First-principles data

(101̄0)-oriented LaC₈ surface in P6/mmm, no. 191, d_slab = 8.6 Å by PET-OMAD-S (machine-learned potential) => surface energy 2.3 J/m²
(001)-oriented MoAl surface in Fd3̄m, no. 227, d_slab = 6.2 Å by PBEsol => surface energy 2.5 J/m²